First-principles data

According to rev-vdW-DF2, Ba2IrRhNb2F2 (space group P-4m2, No. 115) has an electronic density of states near the Fermi level (within about 0.2 eV) of 0.947 states/eV per atom. At the HSE06 level, Er3GaO (space group Pm-3m, No. 221) shows an electronic density of states near the Fermi level (within about 0.2 eV) of 0.506 states/eV per atom, a spin polarization near the Fermi level of 10.73 % and a highest spin moment of any atom of 3.035 Bohr magnetons. According to LDA, Sc3CoPt2 (space group P4/mmm, No. 123) has an enthalpy of formation of -1.0 eV atom⁻¹. According to MACE-MPA-0 (machine-learned potential), Hf2CrIr2CuGa2 (space group P-4m2, No. 115) has an enthalpy of formation of -0.5 eV atom⁻¹. According to optB88-vdW, Ag4CuIn3 (space group P3m1, No. 156) ((11-20)-plane biaxial strain: +1.6%, cell clamped out of plane) has an electronic density of states near the Fermi level (within about 0.2 eV) of 0.295 states/eV per atom. At the LDA level, Ca2MgSi2Se7 (space group P-421m, No. 113) shows a theoretical smallest valence-to-conduction band gap at the same k-point of 2.155 eV. According to GGA-PBEsol, Zr2BiAs (space group R-3m, No. 166) has a theoretical energy band gap of 0.0 eV. At the PET-OMat-S (machine-learned potential) level, ZrTaMo4 (space group Cmmm, No. 65) shows an enthalpy of formation of -0.1 eV atom⁻¹. At the LDA level, Ti3Cu (space group Pm-3m, No. 221) ((110) biaxial strain, ε = +0.5%) shows a theoretical energy band gap of 0.0 eV. According to r²SCAN, CuAg5As2S8 (space group C2, No. 5) (under 0.5 GPa pressure) has a theoretical energy band gap of 0.6 eV. According to WC, FeCSi (space group C2/m, No. 12) (spin-polarized, FM) has a net magnetization of 0.2 μB/atom. According to GGA-PBEsol, Fe4Ir8In3Ga (space group Pm-3m) has a net magnetization of 1.1 μB/atom. At the mBEEF level, Ag5BiO5 (space group C2/m) (+1.6% biaxial strain in the (001) plane) shows a theoretical energy band gap of 0.0 eV. According to optPBE-vdW, Mg2Y3 (space group P4/mmm, No. 123) (remark: doubtful) has a n(193 nm) of 0.651. According to GLLB-SC, KLiNb2S6 (space group R3, No. 146) ((10-10) biaxial strain, ε = +1%) (remark: doubtful) has an electron effective mass of 1.32 m₀. At the GGA-PBEsol level, Pt3HgIn2 (space group P4/mmm, No. 123) ((001) biaxial strain, ε = +3%) shows a mean atomic volume of 17 Å³/atom. At the optPBE-vdW level, Y6OsO12 (space group R-3, No. 148) shows a net magnetization of 0.1 μB/atom. According to WC, Tl2GeI4 (space group I4/mmm) (remark: doubtful: it includes the strain energy of another functional's geometry) has an enthalpy of formation of -0.6 eV atom⁻¹. According to PBEsol+DMFT, RuB (space group P-6m2) has a highest long-lived on-site d-electron moment in the paramagnetic (PM) phase of 0.055 Bohr magnetons, a max. instantaneous d moment of 1.508 Bohr magnetons and an effective mass enhancement of 1.124. At the r²SCAN level, Ta2Co2GeSi (space group Pmc21, No. 26) shows an enthalpy of formation of -0.5 eV atom⁻¹. According to GGA-PBEsol, CaCrNiAs2 (space group I-4m2, No. 119) (120° spin-spiral state) has a net magnetization of 0.0 μB/atom. At the PET-MAD-S 1.6 (machine-learned potential) level, Pd8Ge (space group I4/mmm, No. 139) shows a bulk modulus of 163 GPa. According to GGA-PBEsol, lithium cyanamide (space group I4/mmm, No. 139) ((001) biaxial strain, ε = +0.5%) has a lattice strain perpendicular to the (001) planes of -0.316 %. At the GGA-PBEsol level, Ru7Ag (space group Fmm2, No. 42) shows an enthalpy of formation of 0.3 eV atom⁻¹. According to MACE-MPA-0 (machine-learned potential), PbS2 (space group Fm-3m) has an enthalpy of formation of 0.2 eV atom⁻¹. At the GW (G₀W₀@r2SCAN) level, Sr3MgO4 (space group Pm-3m, No. 221) shows a theoretical energy band gap of 4.0 eV. According to GGA-PBEsol, HfTiVTa2C5 (space group Pm, No. 6) ((001) biaxial strain, ε = +1.6%) has an electronic density of states near the Fermi level (within about 0.4 eV) of 0.330 states/eV per atom, a strain energy E_s of 9.568 meV/atom and a direction-averaged in-plane stress σ_ip (positive for tension) of 8.826 GPa. At the GGA-PBEsol level, Ag2ZnSi2 (space group C2/m, No. 12) shows a bulk modulus of 96 GPa. According to HSE06, Rb2NbSeCl5 (space group I4mm, No. 107) has an a of 7.244 Å, a unit-cell edge length c of 10.50 Å, a density of 3.136 g cm⁻³ and a mean NN distance of 2.675 Å. According to HSE06, Nb2Fe3Sn2 (space group R3m, No. 160) has a theoretical energy band gap of 1.4 eV. At the r2SCAN+D3(BJ)-ATM level, C4H8N2O2Se (space group P-1) (at 4.5 GPa) shows a mean atomic volume of 8 Å³/atom. According to r²SCAN, MnFe2MgN (space group P4/mmm, No. 123) ((001)-plane biaxial strain: +2%, cell clamped out of plane) (remark: doubtful: it relaxed to a cell whose proportions differ from the given one's by over 8%) has a net magnetization of 1.6 μB/atom.